Computed values

According to r2SCAN+rVV10, the reaction O-H* + O-PCl2* → (O)2PCl* + HCl (later ligand exchange; following O-H* + PCl3 → O-PCl2* + HCl; the grafted P is bonded to one O of the surface) on a-SiO$_2$ surface, OH coverage 4.1 nm⁻² (1.45 nm² slab cell) (remark: this method missed its lab check on barriers; one patch of a glass that a learned potential made) has an activation energy E$_a$ of 1.25 eV and a reverse activation energy from the adsorbed products of 1.23 eV.